crystal & case & method & remark & result \\
\hline
layer of adsorbed NH on the Al/Cu-terminated (001) facet of η2-CuAl (lattice axes ordered b < c < a) & slab cell with a surface area of 1.23 nm² & optB88-vdW//rev-vdW-DF2 & not checked against measurements; the surface itself rearranges; may be far too high, as forms that rebuild the surface were set aside & average formation energy per adsorbate at a coverage of 10.6 nm⁻², relative to gas-phase NH$_{3}$ and H$_{2}$ -0.77 eV \\
atomic carbon adlayer on the θ-CuAl$_{2}$(101) surface with Al/Cu termination & slab cell with a surface area of 1.41 nm² & RPBE//rev-vdW-DF2 & not checked against measurements; the surface itself rearranges & average formation energy per adsorbate at a coverage of 0.7 nm⁻², relative to gas-phase CH$_{4}$ and H$_{2}$ 2.52 eV \\
surface-bound SiF on the (100) facet of iridium & slab cell with a surface area of 1.19 nm² & optB88-vdW//rev-vdW-DF2 & lies above a mixture of thinner and denser layers in rev-vdW-DF2 & mean formation energy per adsorbate at 2.5 per nm², referenced to HF(g), SiH$_{4}$(g) and H$_{2}$(g) -4.10 eV \\
an adlayer of NH2 on Rh(100) & 1.16 nm² cell & RPBE//rev-vdW-DF2 & - & average formation energy per adsorbate at a coverage of 0.9 nm⁻², relative to gas-phase NH$_{3}$ and H$_{2}$ -0.26 eV; average formation energy per adsorbate at a coverage of 3.4 nm⁻², relative to gas-phase NH$_{3}$ and H$_{2}$ -0.21 eV; average formation energy per adsorbate at a coverage of 5.2 nm⁻², relative to gas-phase NH$_{3}$ and H$_{2}$ -0.16 eV; average formation energy per adsorbate at a coverage of 6.9 nm⁻², relative to gas-phase NH$_{3}$ and H$_{2}$ -0.12 eV; average formation energy per adsorbate at a coverage of 8.6 nm⁻², relative to gas-phase NH$_{3}$ and H$_{2}$ 0.09 eV; average formation energy per adsorbate at a coverage of 10.3 nm⁻², relative to gas-phase NH$_{3}$ and H$_{2}$ 0.27 eV \\
H adlayer on the Al-terminated Ni$_{2}$Al$_{3}$(10$\bar{1}$1) surface & slab cell with a surface area of 1.21 nm² & optB88-vdW//rev-vdW-DF2 & not checked against measurements; lies above a mixture of thinner and denser layers in rev-vdW-DF2 & average formation energy per adsorbate with respect to H$_{2}$ gas, 6.6 adsorbates/nm² -0.23 eV; average formation energy per adsorbate with respect to H$_{2}$ gas, 8.3 adsorbates/nm² -0.23 eV \\
adsorbed CN on the Al/Ru-terminated (110) surface of RuAl & slab cell with a surface area of 1.01 nm² & r2SCAN+rVV10//rev-vdW-DF2 & not checked against measurements; at best metastable in rev-vdW-DF2; a forced packing, past saturation; the slab's lower magnetic state isn't used & mean formation energy per adsorbate at 13.8 per nm², referenced to CH$_{4}$(g), NH$_{3}$(g) and H$_{2}$(g) 3.59 eV \\
an adlayer of atomic Ni on Ni/Si-terminated NiSi(010) (axes b < a < c) & 1.16 nm² cell & optB88-vdW//rev-vdW-DF2 & not checked against measurements; the surface itself rearranges & mean formation energy per adsorbate at 3.5 per nm², against Ni(s) -0.44 eV; mean formation energy per adsorbate at 6.9 per nm², against Ni(s) -0.34 eV \\
adsorbed SiCl on the Si/Ti-terminated (0001) surface of Ti$_{5}$Si$_{3}$ & slab cell with a surface area of 1.44 nm² & RPBE//rev-vdW-DF2 & not checked against measurements; the program warned about an electronic state & mean formation energy per adsorbate at 0.7 per nm², referenced to SiH$_{4}$(g), HCl(g) and H$_{2}$(g) -1.07 eV; mean formation energy per adsorbate at 2.1 per nm², referenced to SiH$_{4}$(g), HCl(g) and H$_{2}$(g) -1.09 eV; mean formation energy per adsorbate at 11.1 per nm², referenced to SiH$_{4}$(g), HCl(g) and H$_{2}$(g) -0.38 eV \\